{"formula": "LiNiCoF6", "sg": "P4_2nm, tetragonal", "xc": "Boltzmann equation in the hybrid HSE06", "fraction of the lattice thermal conductivity due to wave-like tunneling at room temperature with the HSE06 hybrid functional [%]": 12.32, "mean phonon Γ/ω (HSE06, 300 K) [%]": 3.5}
{"formula": "tetragonal PbTiO3", "sg": "P4mm", "case": "(111) surface", "xc": "GGA-PBEsol", "surface energy γ [J/m2]": 0.90}
{"formula": "Ca(OH)I", "sg": "P63mc", "xc": "HSE06+D3", "average volume per atom [Å³/atom]": 18.9}
{"formula": "ZnGaAsS", "sg": "R3m", "xc": "Meep, on r²SCAN with the gap of HSE06", "wire-grid PER at 365 nm [dB]": 12.8, "WGP transmittance at 365 nm [%]": 78}
{"formula": "Li2CoGeO4", "sg": "Pc, monoclinic", "xc": "r²SCAN+U", "average volume per atom [Å³/atom]": 10.9}
{"formula": "Sc6MoO12", "sg": "R-3, rhombohedral", "xc": "r²SCAN", "shear modulus [GPa]": 80, "elastic modulus [GPa]": 209}
{"formula": "Mn2CrSbO6", "sg": "R3, rhombohedral", "xc": "r²SCAN+U", "formation energy per atom [eV per atom]": -2.03}
{"formula": "Ca8MnFe2N8", "sg": "C2/m, monoclinic", "xc": "r²SCAN", "hyperbolic window width ΔE [eV]": 0.00, "CIELAB chroma": 11, "L* value": 54, "CIELAB a*": -1, "yellowness (b*)": -11, "minimum plasma frequency over polarization directions [eV]": 0.94}
{"formula": "NaYS2", "sg": "R-3m", "xc": "r²SCAN", "D_calc [g/cc]": 3.24, "formation energy with respect to competing phases [meV per atom]": -164, "cohesive energy [eV per atom]": 4.92}
{"formula": "NaTaS5", "sg": "P2_1/c, monoclinic", "xc": "r²SCANh, of the electrons alone, at long wavelengths", "optical birefringence": 0.511, "refractive index": 2.380}
{"formula": "(0001) TlNbSe2 surface", "sg": "P-6m2, hexagonal", "xc": "r²SCAN", "workfunction [eV]": 2.83}
{"formula": "IrCu3", "sg": "Pm-3m, cubic", "xc": "r²SCAN", "hyperbolic window width ΔE [eV]": 0.00, "CIELAB chroma": 6, "L* value": 83, "CIELAB a*": 2, "yellowness (b*)": 6, "minimum plasma frequency over polarization directions [eV]": 5.27}